orthorhombic Zn3S2Te (space group Imm2)
functional: MS1
remark: doubtful: it includes the strain energy of another functional's geometry
energy of formation: -0.63 eV/atom

Ca2FeO3Br (space group P4/nmm)
functional: r2SCAN+rVV10
remark: not the ground state
energy of formation: -2.56 eV/atom